At the RPBE at r2SCAN's lattice level, a pair made of a substitutional P impurity at the Si site and the O interstitial (P$_{Si}$–O$_{i}$) in 4H-SiC (4H polytype, charge +1, C1 symmetry, local vibrational mode: the highest of 3 found about its light atoms, an asymmetric C-O-Si stretch) (remark: the defect has a further local mode, which wasn't calculated) shows a harmonic frequency ω of 1248 cm⁻¹.

According to DFT-LDA, wurtzite AlN alloyed with In at 33.3% of the cation sites (cell relaxed to zero stress, single Al$_{32}$In$_{16}$N$_{48}$ SQS, lowest-energy polarization inversion path found with no imposed uniformity, 48 f.u.) (remark: not checked against measurements) has an energy barrier for polarization reversal of 98.7 meV per formula unit.

At the rev-vdW-DF2 with HSE06 band edges level, Mn on Si's site in Si2ON2 (Cmc21) (with the pure elements as reservoirs) (remark: not checked against measurements) shows a formation energy for E$_{F}$ in the middle of the band gap of 3.71 eV and an equilibrium charge state for a mid-gap Fermi level of -1 e.

According to r²SCAN, an In atom (bonded to 4 O and 1 H; to 5 O without the defect; 2.06 Å from the defect) at an O vacancy holding one H (charge -1; as H on metal; the missing O was bonded to 2 In and 2 Zn; nearest metals Zn at 1.8 Å, Zn at 1.9 Å, In at 2.1 Å, In at 2.5 Å and Zn at 3.6 Å) in a-InGaZnO (In:Ga:Zn = 4:2:3) (remark: not checked against measurements; a learned potential made the glass; it may ionize in a larger cell; metals trap two of the electrons, and in HSE06 such forms are almost never as stable as charge +1; without the cell's charged background, about 0.2 eV higher per unit of positive charge; with the core hole its sign may differ) has an initial-state ΔBE(In 1s) vs. the In mean in the defect-free film of 0.60 eV and an In 1s binding energy shift in the initial-state approximation, relative to the same atom without the defect of 0.64 eV.

At the PBE0-D3(BJ) level, gaseous Al(CH3CH(CH3)O)(CH3)2 shows a center-to-ligand Al-C distance of 1.944 Å, a center-to-ligand Al-O distance of 1.696 Å, an IAO charge on the central Al of 1.26 e and a Q$_{Bader}$(Al), central atom of 2.36 e.

According to r2SCAN ΔSCF on r2SCAN+rVV10 geometries, a surface Mg atom (bonded to 5 O, and to Cl of the adsorbate; level with the adsorbate-free surface's top heavy atom; one of 2 alike) beside intact adsorbed AlCl3 on MgO(100) (clean surface) (at a coverage of 0.71/nm²) (remark: its lab check passed, but had no case like this) has a Mg 2p3/2 CLS relative to the substrate component of 0.78 eV, a Mg 2p3/2 core-level shift excluding final-state screening, relative to the same line of the substrate of 0.61 eV and a final-state contribution to the Mg 2p3/2 core-level shift relative to the substrate peak of 0.17 eV.

At the ωB97M-V//ωB97X-D3(BJ) level, the gas-phase electron-impact dissociative ionization MoCl(CO)$_{2}$ + e⁻ → CO⁺ + MoCl(CO) + 2e⁻ (remark: not checked against measurements; a ground state's spin is unsure) shows an E$_{th}$ (thermochemical, 0 K) of 15.37 eV.

At the scalar-relativistic ωB97M-V level, the hydrogen–rubidium neutral-atom pair in isolation (zero of energy at infinitely separated atoms, lowest electronic state obtained) (remark: not checked against measurements) shows an interaction energy ΔE$_{int}$ at 0.6 Å of 62.69 eV, an interaction energy ΔE$_{int}$ at 0.7 Å of 39.26 eV, an interaction energy ΔE$_{int}$ at 0.8 Å of 25.72 eV, an interaction energy ΔE$_{int}$ at 0.9 Å of 17.35 eV, an interaction energy ΔE$_{int}$ at 1 Å of 12.02 eV and an interaction energy ΔE$_{int}$ at 1.1 Å of 8.290 eV.

At the LAK on r2SCAN geometries level, an O atom (bonded to 4 In; 3.49 Å from the defect) at interstitial H (charge -1; as a hydroxyl; nearest metals Zn at 2.3 Å, Zn at 2.6 Å, Zn at 2.6 Å, In at 2.7 Å and Zn at 2.9 Å) in amorphous InGaZnO4 (cooled at 3 K/ps) (remark: such values missed their lab check; a learned potential made the glass; metals trap two of the electrons, and in HSE06 such forms are almost never as stable as charge +1; includes a lasting rearrangement of the glass) shows a NQCC C_Q for ¹⁷O of 2.64 MHz.

According to rev-vdW-DF2, the reaction Ru(C2H5)Cp(CO)2* → Ru(C2H5)(CO)2* + (Cp)* on Ru(0001) precovered with 7.5 H per nm² (simulation cell of 1.59 nm² in the surface plane) (remark: this method missed its lab check on clean surfaces' barriers; DFT didn't follow the whole path) has an E$_{a}$ from the adsorbed reactant of 0.55 eV and a transition-state energy referenced to the vapour-phase reactant of -2.05 eV.

At the r2SCAN+rVV10 level, polar Pca2₁ Hf$_{0.5}$Zr$_{0.5}$O$_{2}$ containing Y on 12.5% of cation sites together with compensating O-site vacancies on 3.12% of O sites (mechanically free, single Hf$_{14}$Zr$_{14}$Y$_{4}$O$_{62}$ SQS, monodomain, long axis as 1, polarization as 3, sign of P taken from the fluorite reference) (remark: not checked against measurements) shows an elastic stiffness coefficient c44 (Voigt notation) of 74 GPa, an elastic stiffness coefficient c55 (Voigt notation) of 63 GPa and an elastic stiffness coefficient c66 (Voigt notation) of 99 GPa.

According to r2SCAN-D4//ωB97X-D3(BJ), BCl$_{3}$ + CH$_{3}$CH(CH$_{3}$)OH → BCl$_{2}$OCH(CH$_{3}$)$_{2}$ + HCl (gas-phase protonolysis) (remark: the same calculation in ωB97M-V missed its lab check on activation energies) has an enthalpy of activation at 298 K (singlet pathway, from separated reactants) of 2.1 kJ/mol.

According to HSE06//r2SCAN+rVV10, the (0001) surface of α-Al$_{2}$O$_{3}$ with 7.3 HBr per nm² adsorbed on the clean surface (lateral cell area of 1.37 nm²) (remark: a rebuilt layer, which a real surface needn't reach) has a ΔE$_{vac}$ vs. the unmodified surface (referenced to the potential deep in the slab) of 2.42 eV.

At the HSE06 on r2SCAN geometries level, InGaZnO4 (R3m) with Ti on 25% of the In sites (3.1×10²¹ cm⁻³) (crystal with Ga and Zn in separate layers, periodic array of neutral dopants, at the undoped r2SCAN lattice, no spin-orbit coupling) (remark: not checked against measurements) shows a calculated mean energy of the majority-spin Ti d level in the gap (above the valence band edge) of 2.68 eV, a calculated bottom of the majority-spin Ti d level in the gap (above the valence band edge) of 2.54 eV, a calculated top of the majority-spin Ti d level in the gap (above the valence band edge) of 2.74 eV, a filling of the majority-spin Ti d level in the gap of 100 % and a share on Ti of the majority-spin Ti d level in the gap of 87 %.

At the ωB97X-D3(BJ) level, gaseous SnCl3(dmae)⁻ (doublet, anion of: trichloro(2-dimethylaminoethoxo)tin) shows a narrowest Cl–Sn–N angle of 84 degrees, a largest Cl–Sn–N bond angle of 169 degrees, a narrowest Cl–Sn–O angle of 94 degrees, a largest Cl–Sn–O bond angle of 98 degrees and a N-Sn-O bond angle of 75 degrees.

At the r2SCAN+rVV10//rev-vdW-DF2 level, the reaction WH2(cyclo[CCHCHCHCH])(Cp)* → WH2(Cp)* + cyclo[CCHCHCHCH]* on W(110) (remark: the same calculation in rev-vdW-DF2 missed its lab check) shows an E$_{a}$ from the adsorbed reactant of 1.18 eV.

At the rev-vdW-DF2//r2SCAN+rVV10 level, gaseous GaI3 (remark: only r2SCAN+rVV10 has a lab check's verdict) shows a ΔE$_{dim}$ per dimer, negative when the dimer is bound of -0.71 eV.

According to RPBE, cubic Cu (Fm$\bar{3}$m, #225) (uniaxial strain ⊥ (110), zero transverse strain) (remark: past the first instability in r2SCAN) has a tensile stress (true) at 33% extension of 17.1 GPa, a tensile stress (true) at 33.8% extension of 17.1 GPa, a tensile stress (true) at 34.5% extension of 17.1 GPa, a tensile stress (true) at 35.2% extension of 17.1 GPa, a tensile stress (true) at 36% extension of 17.2 GPa and a tensile stress (true) at 36.8% extension of 17.2 GPa.

At the r2SCAN-D4//PBE0-D3(BJ) level, the gas-phase reaction SeH(NHMe) → SeH2 + HN=CH2 (remark: not checked against measurements) shows a reaction enthalpy at 298 K of 31.6 kJ/mol.

According to harmonic transition-state theory on RPBE//rev-vdW-DF2, the elementary step SiCl(CH$_{3}$)$_{3}$* + * → SiCl(CH$_{3}$)$_{2}$* + CH$_{3}$* on Ir(111) (remark: a lower path, on which other bonds change too, may exist; the reactant is unbound in this method, so this means little) has a log10 k$_{fwd}$ (s⁻¹) at 200 °C of -4.0, a log10 k$_{fwd}$ (s⁻¹) at 300 °C of -1.3 and a log10 k$_{fwd}$ (s⁻¹) at 400 °C of 0.6.

According to r²SCAN, a Ga atom (with a share of the trapped electrons; neighbours O at 1.88, 1.96, 1.97 and 2.18 Å; nearest metal Ga at 2.41 Å; 3.43 Å from the defect) at interstitial H (charge -1; as a hydroxyl; nearest metals Ga at 2.2 Å, Ga at 2.7 Å, Ga at 3.0 Å, Ga at 3.2 Å and Ga at 3.3 Å) in am-Ga$_{2}$O$_{3}$ (remark: a learned potential made the glass; metals trap two of the electrons, and in HSE06 such forms are almost never as stable as charge +1; includes a lasting rearrangement of the glass) has an increase in s-electron count within the atomic sphere relative to the same atom without the defect of 0.13.

At the r2SCAN on HSE06 geometries level, B on Si's site next to B on Si's site in alpha-quartz SiO2 (P3221) (charge -1, spin 1/2, about C1 symmetry, nucleus: O with 1 B at 1.44 Å and 1 Si at 1.60 Å, 2.39 Å from the atom with the most spin) shows a quadrupolar coupling constant χ of oxygen-17 of -6.10 MHz and a site spin magnetisation (Voronoi-cell integration) of 0.044 electrons.

At the TASK on r2SCAN geometries level, the 3C polytype of SiC (F-43m) in which tin substitutes for 1.56% of the carbon atoms (7.6×10²⁰ dopants per cm³) (regularly spaced neutral dopants, constrained to the pristine r2SCAN cell, no SO coupling) (remark: not checked against measurements) shows a conduction band velocity normalized to the undoped band's at the level one electron per dopant would reach (corrected for the dopant array's band folding) of 1, a spectral weight retained by the unfolded CB at the energy that one electron per dopant would fill it to of 90 %, a proportion of conduction-band wavefunction weight on Sn sites at E$_{F}$ assuming one electron per dopant of 2.7 % and a site-projected conduction-band weight (replaced atom, before doping, at the level reached with one electron per dopant) of 0.4 %.

According to r²SCAN, a substitutional Si impurity at the Y site (Si$_{Y}$) in bixbyite Y$_{2}$O$_{3}$ (q = -1, 6-fold coordinated Y site, host Y–O bond lengths 2.25–2.33 Å) has a net Bader charge of one oxygen atom located 1.6 Å from the centre of the defect of -1.59 e, an O Bader charge averaged over 2 atoms located 1.7 Å from the center of the defect of -1.59 e, an O Bader charge averaged over 2 atoms located 3.1 Å from the center of the defect of -1.42 e, a net Bader charge of one oxygen atom located 3.3 Å from the centre of the defect of -1.42 e, an Y Bader charge averaged over 3 atoms located 3.4 Å from the center of the defect of 2.15 e and a net Bader charge of one yttrium atom located 3.5 Å from the centre of the defect of 2.19 e.